Computed values

O₈Ti₃V [No. 71] (-0.5% [010] uniaxial strain) was studied in PBE, where its lattice parameter a equals 5.901 Å, its b-axis lattice constant equals 6.499 Å, its unit-cell parameter c equals 6.558 Å, its ρ equals 4.259 g/cc, its mean nearest-neighbour distance equals 1.944 Å and its minimum distance from O to its nearest neighbors equals 1.928 Å.
ZrMoTe8 [P422] was studied in PET-OMat-S (machine-learned potential), where its E_f equals -0.35 eV per atom.